[a test of r²SCAN+U's magnetic order (no splitting calculated)] Cs4KLiFe2F12 in R-3m, no. 166: mean AM spin splitting at the HSE06 level = 0.000 eV
[a test of r²SCAN+U's magnetic order (no splitting calculated)] LiY5Mo2O12 in Cm: mean AM spin splitting at the HSE06 level = 0.000 eV
[a study of an altermagnet's splitting in HSE06 (with r²SCAN+U's k-mesh correction)] Mn2VF6 in P42/mnm, no. 136: mean AM spin splitting at the HSE06 level = 0.009 eV
[a test of r²SCAN+rVV10's magnetic order (no splitting calculated)] VP2O7 in P21, no. 4: mean AM spin splitting at the HSE06 level = 0.000 eV